Calculated properties

tetragonal Sr$_2$CaF$_6$ (space group I4/mmm, #139), (103) surface plane by r2SCAN+rVV10 -> ionization potential 8.13 eV